DFT results

crystal  system  functional  remark  impurity segregation energy with respect to a substitutional lattice site in bulk CuAl2 (negative if bound) [eV]
Al substituting for Cu at the non-ground-state (metastable) Σ5 (310)[001] symmetric tilt boundary in θ-CuAl2  substituting on the most open Cu site, one antisite atom per 0.91 nm²  r2SCAN  not checked against measurements  -0.26